β-Si3N4(0001) with 6.0 NH2 and 6.0 NH per nm², surface N atom (bonded to 2 H and 2 Si; donating 2 H bonds to N; 1.4 Å below the adsorbate-free surface's top heavy atom) beside the adsorbed product of the step N-MoCl4* + N2H4 → N-MoCl3(NHNH2)* + HCl (earlier: MoCl5 binds at N-H and loses Cl as HCl), coverage 0.67 per nm²
functional: PBEsol ΔSCF on r²SCAN+rVV10 geometries
remark: its lab check passed, but had no case like this; the product may have lower forms
EB(N 1s) (adsorbate-free surface E_vac = 0, calibrated to one experimental line): 402.78 eV
N 1s binding energy shift relative to the substrate peak: 2.23 eV

dried amorphous SiO2, with strained, exposed Si and 1.4 free OH per nm², N atom (in C9H24N3Zr; bonded to 2 C and Zr; N-C 1.45 to 1.47 Å, N-Zr 2.12 Å) of reacted Zr(NEtMe)4 (split into C9H24N3Zr (on O and Si) and C3H8N (on Si)), coverage 0.69 per nm²
functional: HSE06 ΔSCF on r²SCAN+rVV10 geometries
remark: its lab check passed, but had no case like this; one small patch, and a learned potential made the glass; the surface is metastable, as it has a lower form; other products may be lower
EB(N 1s) (adsorbate-free surface E_vac = 0, calibrated to one experimental line): 402.38 eV